r²SCAN+rVV10 gives tetragonal (P42/nmc) ZrO2 with Ca on 6.25% of the cation sites and compensating vacancies on 3.12% of the O sites (clamped to the polar phase's (001) plane at 0% biaxial strain, in its own lowest orientation, one quasi-random Zr30Ca2O62 cell) (remark: this method missed its lab check; the tetragonal cell is distorted, and is tetragonal only on average) a mean static permittivity (at fixed strain) of 32.4, a static permittivity normal to the film (at fixed strain, with its fourfold axis along the film's normal) of 29.0, a lowest principal static permittivity (at fixed strain) of 27.0, a middle principal static permittivity (at fixed strain) of 31.1 and a highest principal static permittivity (at fixed strain) of 39.3. binary-encounter-Bethe (BEB) theory on G0W0 levels//ωB97X-D3(BJ) predicts that gaseous SnI (name: tin monoiodide) (remark: not checked against measurements) has a total electron-impact ionization cross section at 50 eV of 11.2 Å², a total electron-impact ionization cross section at 70 eV of 10.6 Å², a total electron-impact ionization cross section at 100 eV of 9.35 Å², a total electron-impact ionization cross section at 200 eV of 6.50 Å², a total electron-impact ionization cross section at 500 eV of 3.45 Å² and a total electron-impact ionization cross section at 1000 eV of 2.01 Å². rev-vdW-DF2 gives an ordered monolayer of the amine C18H39N (R-NH2 → RNH2*, R = octadecyl) on bare monoclinic ZrO2(001) (2.48 molecules per nm², 2 per cell) (remark: this kind of calculation missed its lab check; includes a rearrangement of the surface) a monolayer thickness (from the uncoated surface's top atom to the molecules', not counting H) of 12.0 Å. DD-r²SCAN gives a rhodium substitutional on silicon (RhSi) in 3C-SiC in F-43m, #216 (net spin 1 μB at charge 0 and 2 μB at charge -1) (remark: such barriers missed their lab check, and real ones can be far lower) a classical capture barrier from the configuration-coordinate curves (electron capture at charge 0) of 0.00 eV and a Marcus capture barrier (electron capture at charge 0) of 0.00 eV. transition-state theory on RPBE//r²SCAN+rVV10 gives the reaction SiH3Cl(g) → SiH3* + Cl* (dissociative adsorption) at the two atoms of one dimer (bare Ge and bare Ge) on otherwise Cl-covered Ge(001)-2×1 (2.56 nm² cell) (remark: r2SCAN+rVV10 missed its lab check on barriers) a log10 of the rate of crossing the barrier in s⁻¹ (from the gas at 1 Torr, per free site, 300 °C) of -5.0, a log10 of the rate of crossing the barrier in s⁻¹ (from the gas at 1 Torr, per free site, 400 °C) of -4.0 and a log10 of the rate of crossing the barrier in s⁻¹ (from the gas at 1 Torr, per free site, 500 °C) of -3.2. DFT-PBEsol predicts that Ru substituted on the Co site at the CoSi2 (fluorite) Σ3 (112)[1-10] symmetric tilt boundary (0.96 solute atoms per nm²) (remark: not checked against measurements) has a segregation energy from the same sort of site in bulk CoSi2 (negative if bound) (most stable site) of -0.95 eV. r²SCAN with HSE06 band edges predicts that B on Al's site in GaAl3P4 in P-43m (an ordered alloy, with the pure elements as reservoirs) (remark: not checked against measurements) has a formation energy with Fermi level in mid gap of 1.91 eV and a most stable charge with Fermi level in mid gap of 0.00 e. DFT (r2SCAN) gives an O atom (bonded to 1 Ga and 3 Zn; 2.93 Å from the defect) at an O vacancy (charge 0; the missing O was bonded to 4 Zn; nearest metals Zn at 1.7 Å, Zn at 1.8 Å, Zn at 2.0 Å, Zn at 3.1 Å and Zn at 3.3 Å) in Ga-Zn-O in the amorphous phase (Ga:Zn at. ratio 1:2) (remark: not checked against measurements; a learned potential made the glass; with the core hole its sign may differ) an initial-state O 1s binding-energy shift (relative to its element's mean in the defect-free film) of 0.42 eV and an initial-state O 1s binding-energy shift (relative to the same atom without the defect) of -0.24 eV. LAK on r²SCAN geometries gives an O atom (bonded to 1 Ga and 3 Zn; 3.36 Å from the defect) at an O vacancy (charge +2; the missing O was bonded to 1 Ga and 3 Zn; nearest metals Zn at 1.7 Å, Zn at 2.4 Å, Ga at 2.4 Å, Zn at 3.0 Å and Ga at 3.3 Å) in amorphous phase of In-Ga-Zn-O with 1:1:2 cation stoichiometry (remark: such values missed their lab check; a learned potential made the glass; includes a lasting rearrangement of the glass) a quadrupole coupling C_Q of ¹⁷O of 3.68 MHz. r²SCAN molecular dynamics gives a PKA on the O sublattice of HfO2 (monoclinic baddeleyite structure, axes a < b < c, β = 99°, bonded to 3 Hf, 192-atom cell at 0 K, kicked about 3° off [-100], 59° from pointing at a bonded neighbour, on a line that passes 1.0 Å from the Hf atom 3.4 Å ahead, one trajectory after a recoil of 42.8 eV) (remark: the pseudopotentials are a few % off in the closest collision) a time of the highest potential energy of 13.3 fs, a distance of the struck atom from its site (at the highest potential energy) of 2.46 Å, a closest Hf-Hf approach in the cell of 2.85 Å, a closest Hf-O approach in the cell of 1.27 Å and a closest O-O approach in the cell of 1.09 Å. HSE06 (partly with r²SCAN force constants) + T-matrix and Boltzmann transport predicts that a ruthenium substitutional on aluminum (RuAl) in wurtzite AlN (charge -2, 3 unpaired electrons, no free-carrier scattering, 1e20 defects/cm³, averaged over directions) (remark: the same calculation in r2SCAN missed its lab check on dopants that give free carriers; the defect's scattering is probably a little low; leaves out scattering by the defect's spin or reorientation) has a reduction of the lattice thermal conductivity at 300 K of 68 % and an added thermal resistivity at 300 K of 6.2 m K/kW. DFT (r2SCAN) gives a Ga atom (bonded to 4 O; 2.02 Å from the defect) at an O vacancy (charge +2; the missing O was bonded to 3 Ga; nearest metals Ga at 1.5 Å, Ga at 2.0 Å, Ga at 2.8 Å, Ga at 3.0 Å and Ga at 3.4 Å) in amorphous Ga-Zn oxide (Ga:Zn = 5:1) (remark: such values missed their lab check; a learned potential made the glass) a quadrupole coupling C_Q of ⁷¹Ga of 24.3 MHz and a field-gradient asymmetry η of 0.47. DFT (r2SCAN) predicts that interstitial hydrogen (H_i) in cubic Y2O3 in Ia-3, #206 (net spin 0 μB at charge +1 and 1 μB at charge 0) (remark: one charge is never the lowest (negative U); the host also self-traps holes; such values missed their lab check) has an emission width at 0 K (hole capture at charge 0) of 0.55 eV. r²SCAN+rVV10 predicts that the clean Ag(111) surface after uptake of 4.6 Br atoms/nm² (0.86 nm² cell) has a number of broken back bonds in the cell of 0. r²SCAN+rVV10//rev-vdW-DF2 gives Si3H8(ads) → SiH3SiH2SiH2(ads) + H(ads) on TaSi2(10-12) (Si termination, F precoverage 15.7 nm⁻²) (1.53 nm² cell) (remark: the same calculation in rev-vdW-DF2 missed its lab check on clean surfaces' barriers; the layer has a lower arrangement that the search missed; the surface itself rearranges; counts from the reactant's rearranged layer; the search may have missed a lower arrangement of the layer; may include a further rebuilding of the surface) an energy of the transition state relative to the gas-phase reactant of 0.39 eV. r²SCAN+rVV10 gives a shorted capacitor of wurtzite Al0.67Sc0.33N (0001) between Ru(0001) electrodes (8 cation planes thick, ordered alloy with zigzag chains of the rarer cation, hcp Ru strained to fit the film, abrupt single-domain model, with 1/3 N removed for each outermost cation at its top interface, polarized toward the top interface, at the interface that the polarization points toward) (remark: not checked against measurements) an areal density of contacts from the film's Al to the electrode's Ru of 21.7 per nm², a shortest length of contacts from the film's Al to the electrode's Ru of 2.43 Å, a mean length of contacts from the film's Al to the electrode's Ru of 2.79 Å, an areal density of contacts from the film's Sc to the electrode's Ru of 15.7 per nm², a shortest length of contacts from the film's Sc to the electrode's Ru of 2.56 Å and a mean length of contacts from the film's Sc to the electrode's Ru of 3.18 Å.